Within DFT-PBEsol, Ag2SmGe2 in I4/mmm ((001) biaxial strain, ε = -1%) is found to have a DOS within ~0.2 eV of EF of 2.348 states/eV per atom, a spin polarization near EF of 88.30 %, a largest local spin magnetic moment μ_spin of 5.409 μB, an energy relative to the unstrained structure of 1.697 meV atom⁻¹ and a ⟨σ∥⟩ (tension positive) of -1.148 GPa.

Cr2Co3Ir3 in Fmmm (+0.75% uniaxial strain along [100]) was studied in SOGGA (remark: doubtful), where its DOS within ~0.2 eV of EF equals 1.005 states/eV per atom, its spin polarization near EF equals 25.04 % and its largest local spin magnetic moment μ_spin equals 1.553 μB.

Within DFT (r2SCAN), Pt2NiSi3 in R3m (-3% biaxial strain in the (11-20) plane, other dimensions held) is found to have a DOS within ~0.2 eV of EF of 0.367 states/eV per atom, an energy relative to the unstrained structure of 34.60 meV atom⁻¹ and a ⟨σ∥⟩ (tension positive) of -13.03 GPa.

Sn2CoMg in Cmcm was studied in DFT (r2SCAN), where its DOS within ~0.2 eV of EF equals 0.356 states/eV per atom.

barium iridium trioxide in P6_3/mmc was studied in DFT-PBEsol, where its DOS within ~0.2 eV of EF equals 0.471 states/eV per atom.

Ir6NbTa in P-6m2 ((0001)-plane biaxial strain: +4.5%, cell clamped out of plane) was studied in TPSS, where its DOS within ~0.2 eV of EF equals 0.446 states/eV per atom.

PtV2S6 in C2/m (at 3 GPa) was studied in rVV10, where its DOS within ~0.2 eV of EF equals 0.195 states/eV per atom.

Within AM05, AlLu2Si2 in Immm is found to have a DOS within ~0.2 eV of EF of 0.446 states/eV per atom.

Within DFT (r2SCAN), RuTiPb2O6 in P4/mmm is found to have a DOS within ~0.2 eV of EF of 0.139 states/eV per atom, a spin polarization near EF of -70.70 % and a largest local spin magnetic moment μ_spin of 1.403 μB.

Within DFT (LDA), Sn2NbSe6 in C2/m (at 2 GPa) is found to have a DOS within ~0.2 eV of EF of 0.273 states/eV per atom.

Ni4La2GeSb3 in P-4m2 was studied in mBEEF (remark: doubtful), where its DOS within ~0.2 eV of EF equals 0.457 states/eV per atom.

palladium monotelluride in F-43m was studied in rSCAN, where its DOS within ~0.2 eV of EF equals 0.795 states/eV per atom and its energy per atom referenced to the P63/mmc structure equals 189.2 meV atom⁻¹.